DFT results

[r2SCAN on HSE06 geometries] MgO, substitutional N impurity at the O site, charge 0, spin 1/2, about D3d symmetry, nucleus: O with 6 Mg at 2.10 to 2.12 Å, 2.96 Å from the atom with the most spin, mean of 6 alike: ¹⁷O nuclear quadrupole coupling e²Qq/h = -0.38 MHz, Voronoi atomic spin population ρ = 0.029 electrons
[DFT-r2SCAN] anatase TiO2 (space group I41/amd), interstitial H next to interstitial H, charge +2, C2h symmetry, local vibrational mode: the 3rd highest of 4, shared by the defect's H and H: fractional contribution to the mode's kinetic energy from the defect's other hydrogen atom = 0.46, mode kinetic energy fraction on one of the two defect H atoms = 0.34, kinetic energy distribution (KED) fraction for the more strongly contributing of 2 O atoms located 0.98 Å from the defect H = 0.04, KE(O)/KE(mode) for O at 0.98 Å from defect H (lower ratio of 2 such atoms) = 0.03, inclination to the c axis of the motion of the other atom of the defect's hydrogen pair = 87 °
[r2SCAN+rVV10] Mo(110) with 3.6 Cl/nm² on the terrace, etch step *MoO2 + *Cl → MoO2Cl(g) (the Mo is an adatom, and takes Cl from the terrace), 1.12 nm² cell (remark: the open-shell product is less sure): zero-point vibrational energy correction to the reaction energy, final state the separated products = -0.02 eV
[DFT (LDA)] Gd-substituted wurtzite AlN (8.33% cation-site substitution), (0001) film at 0% biaxial strain, one quasi-random Al44Gd4N48 cell (remark: not checked against measurements): clamped static relative permittivity perpendicular to the c axis = 8.90, ε_zz (static, z ∥ c) at constant strain = 10.73
[r2SCAN+rVV10] Mo_6 on monolayer h-BN, lowest heaped or upright form: d_min(Mo-Mo) in the cluster = 2.17 Å, nearest-neighbor distance to a surface N atom = 2.30 Å, sum of the Bader charges of the cluster atoms = 0.70 e, Σm_Hirshfeld over the cluster atoms (spin only) = 0.0 Bohr magnetons, cluster–substrate binding energy excluding the relaxation of the detached cluster (positive = bound) = 2.42 eV
[r2SCAN ΔSCF on r2SCAN+rVV10 geometries] adsorbate-free (111) surface of CoSi₂ with Si/Co/Si as its top three atomic layers, Al atom (in CH3Al; bonded to C, and to 3 Si and 3 Co of the surface) of reacted AlMe3 (split into CH3Al (on Co and Si) and 2 × CH3 (on Si)), coverage 0.91 per nm² (remark: not checked against measurements; other products may be lower): core-level Al 2p3/2 binding-energy shift (relative to Al bonded to 3 C in gaseous AlMe3, after adding the adsorbate-free surface's work function) = -1.45 eV, initial-state part of the Al 2p3/2 shift (relative to Al bonded to 3 C in gaseous AlMe3, after adding the adsorbate-free surface's work function) = 1.81 eV, final-state (screening) part of the Al 2p3/2 shift (relative to Al bonded to 3 C in gaseous AlMe3, after adding the adsorbate-free surface's work function) = -3.26 eV
[PBEsol on HSE06 geometries] sapphire (Al₂O₃), N-C pair (N_{O}–C_{O}), charge 0, spin 1/2, about C1 symmetry, nucleus: Al with 5 O at 1.85 to 2.06 Å, 2.38 Å from the atom with the most spin: aluminum-27 nuclear quadrupole coupling eQV_zz/h = -5.82 MHz, Voronoi atomic spin population ρ = 0.054 electrons
[DFT-r2SCAN] amorphous indium-gallium oxide (3:1 In:Ga), Ga atom (with a share of the trapped electrons; neighbours O at 1.83, 1.88 and 2.03 Å; nearest metal In at 2.70 Å; 2.69 Å from the defect) at an O vacancy holding one H (charge -1; as H on metal; the missing O was bonded to 1 In and 2 Ga; nearest metals Ga at 1.8 Å, In at 2.0 Å, Ga at 2.7 Å, Ga at 3.0 Å and Ga at 3.5 Å) (remark: not checked against measurements; a learned potential made the glass; it may ionize in a larger cell; metals trap two of the electrons, and in HSE06 such forms are almost never as stable as charge +1; without the cell's charged background, about 0.2 eV higher per unit of positive charge; with the core hole its sign may differ): initial-state Ga 1s core-level binding energy shift relative to the Ga average in the defect-free film = 0.06 eV, ΔE_B(Ga 1s, initial state) with respect to the same site in the defect-free cell = 0.09 eV
[a collision-limit estimate on CCSD(T)//PBE0-D3(BJ)] the gas-phase reaction AlCl2(dmae) → AlCl2 + dmae, dmae: 2-dimethylaminoethoxo (remark: not checked against measurements): maximum possible log10 k∞ at 200 °C, k∞ in s⁻¹ = -46.8, maximum possible log10 k∞ at 300 °C, k∞ in s⁻¹ = -35.0, maximum possible log10 k∞ at 400 °C, k∞ in s⁻¹ = -26.7
[ωB97M-V//ωB97X-D3(BJ)] gaseous AlCpCl2, name: dichloro(cyclopentadienyl)aluminium: Al 3s character of the added electron's orbital after structural rearrangement of the anion = 37 %, Al 3p character of the added electron's orbital after structural rearrangement of the anion = 32 %, Cl 3p character of the added electron's orbital after structural rearrangement of the anion = 15 %, C 2p character of the added electron's orbital after structural rearrangement of the anion = 7 %, weight of the added electron's orbital outside the occupied free-atom shells after rearrangement of the anion = 8 %, r_rms of the excess-electron orbital (rearranged anion) = 2.0 Å
[DFT (LDA)] PtS₂ bilayer with antiparallel layers shifting laterally from AbC AcB to AbC BaC stacking order, under a vertical pressure of 2 GPa, sites lettered from the bottom, anions in capitals (remark: not checked against measurements): C11 component of the monolayer's 2D stiffness tensor = 89.9 N/m, C12 component of the monolayer's 2D stiffness tensor = 24.9 N/m
[PBEsol on HSE06 geometries] diamond cubic Si (space group Fd-3m), Mg on Si's site, charge 0, spin 1, about C3v symmetry, nucleus: Si with 3 Si at 2.32 to 2.33 Å and 1 Mg at 2.61 Å, with the most spin, mean of 3 alike (remark: the isotropic part lacks core polarization): Fermi-contact hyperfine coupling a for silicon-29 = -25.8 MHz, ²⁹Si anisotropic hyperfine parameter b (with A∥ = a + 2b) = -13.1 MHz
[harmonic transition-state theory on optB88-vdW//rev-vdW-DF2] elementary step Me-amd_ads + CH₃CH₂OH_ads → HMe-amd_ads + CH₃CH₂O_ads on the (111) facet of Ni, HMe-amd: N,N'-dimethylacetamidine, Me-amd: N,N'-dimethylacetamidinate (remark: the same calculation in rev-vdW-DF2 missed its lab check on barriers): base-10 logarithm of the per-site forward rate constant in s⁻¹ at 200 °C and unit coverages = 10.2, base-10 logarithm of the per-site forward rate constant in s⁻¹ at 300 °C and unit coverages = 10.3, base-10 logarithm of the per-site forward rate constant in s⁻¹ at 400 °C and unit coverages = 10.4, base-10 logarithm of the per-site reverse rate constant in s⁻¹ at 300 °C and unit coverages = 10.0
[r2SCAN ΔSCF on r2SCAN+rVV10 geometries] amorphous InGaZnO4 with 6.9 OH per nm², surface Ga atom (bonded to 4 O, and to O of the adsorbate; 2.4 Å below the adsorbate-free surface's top heavy atom) beside reacted hexafluoroacetylacetone (enol) (split into C5HF6O2 (on Ga) and H (on O)), coverage 0.86 per nm² (remark: its lab check passed, but had no case like this; one small patch, and a learned potential made the glass; the surface is metastable, as it has a lower form; its calibration, in a metal, may not carry over; other products may be lower): Ga 2p3/2 core ionization energy (relative to the vacuum level of the surface with no adsorbate, calibrated using one experimental peak) = 1122.36 eV
[PBEsol on r2SCAN+rVV10 geometries] antipolar Pbca ZrO₂ (100) slab in vacuum (6 cation layers), indexed on a 10.1 × 5.3 × 5.1 Å cell, with 2 × (O replaced by 2 F) on each face per 27 Å² cell (remark: not checked against measurements): specific surface energy (mean of both faces, relative to the crystal and free HF and H2O at 0 K) = -0.9 J m⁻², formation energy relative to bulk monoclinic P21/c and gas-phase HF and H₂O at 0 K = -221.5 meV per cation, relative energy of the parent bulk polymorph, referenced to bulk monoclinic P21/c = 41.0 meV per cation, E_sub per substitution of 2 F for one O on the pristine slab, using HF and producing H₂O (negative when energetically favoured) = -2.229 eV, absolute difference in E_vac between the top and bottom surfaces = 0.00 eV
[DFT-r2SCAN] Cu2O (space group Pn-3m), interstitial Zn, in the lowest form on its migration path (remark: a rival form or path lies close; not checked against measurements): lowest principal value of the force dipole tensor at defect charge q = 0 (positive when it dilates the crystal) = -1.8 eV, median of the three elastic dipole tensor eigenvalues for the defect with charge 0 (positive when the crystal tends to expand) = 0.1 eV, largest principal value of the elastic dipole tensor in charge state 0 (positive for lattice expansion) = 2.5 eV
[CCSD(T)//ωB97X-D3(BJ)] dissociation of ScH₃ into ScH₂ and H in the gas phase (remark: not checked against measurements): D_0 = 3.11 eV
[RPBE on r2SCAN geometries] Rh on Ta's site in amorphous Ta75Si25, mean over sites (remark: not checked against measurements; a learned potential made the glass): substitution energy relative to bulk Rh and bulk Ta = -0.94 eV
[ωB97M-V//ωB97X-D3(BJ)] the gas-phase dissociative ionization e⁻ + HNSi → SiN + H⁺ + 2 e⁻, parent molecule: iminosilylene (remark: not checked against measurements): thermochemical threshold at 0 K = 18.93 eV
[PBE0-D3(BJ)/SMD//B3LYP-D4] aqueous cleavage of the P-O bond of PO(OH)2-OSi(OH)3 (a cluster model of phosphosilicate glass) by HF with H3O⁺, 3 further explicit waters, etchant at 1 mol/L, its parts already together, associative path (remark: this method missed its lab check): relative free energy of the product complex (PC) at 25 °C, with the sum of the isolated reactants set to zero = -5.5 kJ mol⁻¹
[PBE0-D3(BJ)] gas-phase reaction BiH2(hmds) → BiH2 + hmds, hmds: bis(trimethylsilyl)amido (remark: not checked against measurements): bond dissociation enthalpy (BDE) at 298 K = 232.6 kJ mol⁻¹, reaction entropy at 298 K and 1 bar = 195 J/(mol K)
[HSE06-D3(BJ) on r2SCAN+rVV10 geometries] a parallel bilayer of GaSe-type AlS on H-MoTe2 in AbA AbbA stacking, sites lettered from the bottom, anions in capitals, strained to a common lattice (remark: not checked against measurements): potential step ΔV (upper minus lower vacuum) = 35.4 mV
[transition-state theory on HSE06-D3(BJ)//r2SCAN+rVV10] clean AlAs(110), reaction PH3(g) → PH2* + H* (dissociative adsorption; PH2 goes to the Al atom and H to the As atom) at two bonded surface atoms (bare Al and bare As), 1.36 nm² cell (remark: r2SCAN+rVV10 missed its lab check on barriers): log10 of the reaction rate per free site in s⁻¹ from the gas at 1 Torr and 400 °C = 0.3, log10 of the reaction rate per free site in s⁻¹ from the gas at 1 Torr and 550 °C = 0.7, log10 of the reaction rate per free site in s⁻¹ from the gas at 1 Torr and 700 °C = 1.1, lg(k/s⁻¹), adsorbed state → TS, at 400 °C = 2.4, lg(k/s⁻¹), adsorbed state → TS, at 550 °C = 4.2, lg(k/s⁻¹), adsorbed state → TS, at 700 °C = 5.5
[PBE0-D3(BJ)//ωB97X-D3(BJ)] Al(OH₂) + H⁻ channel of DEA to gaseous AlH(OH₂) (remark: not checked against measurements; a structure keeps a stray imaginary mode): thermochemical threshold at 0 K = 2.33 eV
[RPBE] lone Ru adatom on Ru(0001) strained biaxially by +1.5% (remark: not checked against measurements): E_a for hopping along the fast-diffusion direction = 0.578 eV
[rev-vdW-DF2] one Sb atom replacing one Si atom 3.1 Å under the Si-terminated (011) face of PtSi, axes b < a < c (remark: this method missed its lab check on pure metals): substitution energy of Sb for Si (Sb referenced to gas-phase SbH₃ minus 3/2 H₂, Si to solid Si) = 0.09 eV, ΔE_seg (this site minus the equivalent site at 5.1 Å depth) = 0.01 eV
[r2SCAN (VASP)] hexagonal SiC (space group P6₃mc), lithium interstitial at the (0001)-plane quadruple Shockley fault (4SSF) with stacking sequence (4,4), 4H polytype, Zhdanov numbers counted towards the Si face, charge +1: net Bader charge on Li at the most stable site in or next to the fault = 0.8 e, minimum Li–C separation for the most stable site at or adjacent to the fault = 1.891 Å, net atomic charge of Li from Bader analysis, far from the fault = 0.8 e, minimum Li–C distance far from the fault plane = 1.889 Å
[r2SCAN+rVV10] otherwise H-covered Si(110), reaction SiH2Cl2(g) → SiHCl2* + H* (dissociative adsorption) at two bonded surface atoms (bare Ge and bare Ge), 1.25 nm² cell: d(Si–Ge) at the TS (bond formed) = 2.76 Å, d(H–Ge) at the TS (bond formed) = 1.70 Å, transition-state interatomic distance of the Si–H bond broken in the reaction = 1.72 Å, lower bound on the imaginary vibrational wavenumber of the transition state = 128 cm⁻¹
[LAK on r2SCAN geometries] am-In₂O₃, In atom (bonded to 6 O; 3.88 Å from the defect) at an O vacancy (charge 0; the missing O was bonded to 3 In; nearest metals In at 1.5 Å, In at 1.8 Å, In at 3.0 Å, In at 3.6 Å and In at 3.7 Å) (remark: such values missed their lab check, which had only other elements; a learned potential made the glass): QCC C_Q for In-115 = 115 MHz
[DFT-HSE06] Hf3Cu4Ge2 (space group P-62m), r2SCAN structure: ballistic conductance per unit area across the (0001) plane = 0.234 ×10¹⁵ S/m², ballistic conductance per unit area across the (10-10) plane = 0.253 ×10¹⁵ S/m², ballistic conductance per unit area across the (11-20) plane = 0.249 ×10¹⁵ S/m², ballistic conductance per unit area across the (10-11) plane = 0.260 ×10¹⁵ S/m²
[DFT-HSE06] interstitial O in non-crystalline In-Ga oxide of metal ratio In:Ga = 1:5, at a site where it rests at charge 0 as a peroxide ion, with O bonded to Ga at 2.00 Å, Ga at 2.02 Å, and O bonded to Ga at 1.86 Å, In at 2.52 Å (remark: a learned potential made the glass; not checked against measurements, and a related check on crystals missed; a single hole may be bound too weakly; one site in one model): effective correlation energy U_eff = -1.01 eV
[rev-vdW-DF2//r2SCAN+rVV10] α-cristobalite SiO2(101) with 4.9 single silanols per nm², reaction O-AlCl2* + OH → O-AlCl(OH)* + Cl (ligand's substitution by a radical; following O-H* + AlCl3 → O-AlCl2* + HCl; the grafted Al is bonded to one O and one OH of the surface), 1.63 nm² cell (remark: not checked against measurements): saddle-point energy relative to the reactant asymptote = -1.10 eV, reverse activation energy relative to the adsorbed products = 0.14 eV